K3NaAu2Bi2 (Pm) by DFT-PBEsol (remark: doubtful) => static k value 18.9
HfGe2SiO8 (#12), neutral Ge monovacancy, supercell of 24 atoms by DFT-HSE06 => average outward relaxation of the first-neighbor shell around the defect 0.107 angstrom, largest host-atom relaxation distance 0.508 angstrom